According to HSE06, the (010) surface of monoclinic Ca5As4P4 (C2/m, #12) (12.1 Å thick film) has a VBM depth below vacuum of 4.07 eV.
At the PBEsol level, rhombohedral intermetallic Sc2Fe3Ir (R-3m, #166) shows a lattice constant a of 4.844 angstrom and a c of 12.57 angstrom.
According to LDA+SOC, a 2D sheet of tetragonal vanadium selenide V2Se (P4/nmm, #129) (layer number N = 1) has a theoretical energy band gap of 0.00 eV.
At the r²SCAN level, Nb substituting for Te in a sheet of ZrTeS4 (1 in 6) shows an EA of 5.16 eV.
At the PBEsol level, a H_i^× center in antarcticite (CaH12O6Cl2) (42-atom cell, μi = μi(pure element)) (remark: doubtful: the cell's symmetry or starting geometry may have kept it from a lower structure) shows a formation enthalpy of 3.25 eV.
At the mBEEF level, cubic intermetallic MgNi2Al (Fm-3m, #225) (remark: doubtful: it includes the strain energy of another functional's geometry) shows a ΔEf of -0.49 eV atom⁻¹.
According to SOGGA, a V_Ge^× center (9-fold site) in hexagonal barium rhodium germanide BaRh6Ge4 (P-6m2, #187) (33-atom cell, μi = μi(pure element)) (remark: doubtful: it includes the strain energy of another functional's geometry) has a formation enthalpy of 5.18 eV.
According to SOGGA, a film with its surfaces parallel to the (110) planes of calcium yttrium sulfide CaYS2 (around 11 Å thick, {100} surface in the parent cubic setting, substitutional Cd on the outermost Ca sites) (remark: doubtful) has a workfunction of 2.99 eV.
At the r2SCAN+SOC level, the (100) surface of InGa2P2Sb (Imm2) (8.1 Å film) shows an EA of 3.91 eV.
At the HSE06 level, the (110) surface of tetragonal intermetallic Zr4FeCu3 (P4/mmm, #123) (6.8 Å thick film) (remark: doubtful: it includes the strain energy of another functional's geometry) shows a γ_surf of 1.73 J/m2.
According to r²SCAN, a neutral Hf-on-Nb antisite in Hf3TiNbN5 (R3m) (40-atom cell) has a density of states within about 0.4 eV of the Fermi energy of 0.330 states/eV per atom.
According to HSE06, the (001) surface of monoclinic strontium yttrium fluoride SrY2F8 (C2, #5) (15.4 Å thick film) has a γ_surf of 0.44 J/m2.